Simulation summary

cubic YRuH₃ in Pm3̄m by a learned potential, on a structure that the potential relaxed and DFT didn't -> equilibrium volume V0 from ML force field relaxation only (no DFT relaxation) 9.45 Å³ per atom, energy of formation ΔEf from a machine-learned interatomic potential at the geometry optimized with that potential rather than DFT -0.453 eV/atom, MLP-predicted formation energy with respect to competing phases for a structure relaxed by the MLP only, without DFT 94 meV per atom
tetragonal SiB₄S₄ in I4̄ by r²SCAN+rVV10 -> formation energy from the elements -0.33 eV/atom
rhombohedral NH₃F in R3̄m by the Bethe-Salpeter equation for an X-ray absorption spectrum (on r²SCAN's bands) -> σ_abs at the first N K-edge XAS peak (BSE) 5.555 Mb
Pb2Bi2HgSe5 in R-3m by r2SCAN meta-GGA -> formation energy from the elements -0.46 eV/atom
trigonal BiSbSe₂Br₂ in P3m1 by r²SCAN+rVV10 -> mean atomic volume 30.7 Å³ per atom
rhombohedral NaCu₄P₂ in R3̄m by r²SCAN+rVV10 -> current spin polarization (I_maj − I_min)/(I_maj + I_min) 0.0 %, √⟨v_F²⟩ 6.96 10⁵ m/s, lowest plasma frequency ωp along any direction 0.33 eV, ρ × λ 19.4 10⁻¹⁶ Ω m², ρλ figure of merit along the optimum axis 13.0 10⁻¹⁶ Ω m², max. eigenvalue of the ωp tensor 5.28 eV
trigonal Li₃IrPd₂ in P3̄m1 by DFT (PBEsol) -> intrinsic resistivity at 300 K 5.6 μΩ cm
CaMg2Rh in Cmcm by r²SCAN, for the best-conducting or the mean polarisation -> energy of the first plasmon for the polarisation of highest conductivity or averaged over polarisations 9.59 eV
Ba2ZnMoO6 in P-3m1 by HSE06 hybrid DFT -> calculated minimum direct band gap 3.73 eV, ρ_calc 5.92 g/cc, energy above the convex hull of competing phases 172 meV per atom
KCo2As2 in I4/mmm by r²SCAN+rVV10 -> formation energy from the elements -0.37 eV/atom
monoclinic K₅Ti₃O₆F₅ in P2₁ by r²SCAN+rVV10 -> minimum principal piezoelectric strain coefficient for a field along the polar axis -4.3 pC/N, highest piezoelectric coupling k² for thickness-shear vibration 60.7 %, maximum e31,f 3.00 C m⁻², largest ratio of the squared effective piezoelectric coefficient e31,f to the absolute permittivity 36.7 GPa
CdIn2I8 in P-3 by rev-vdW-DF2 -> formation energy from the elements -0.43 eV/atom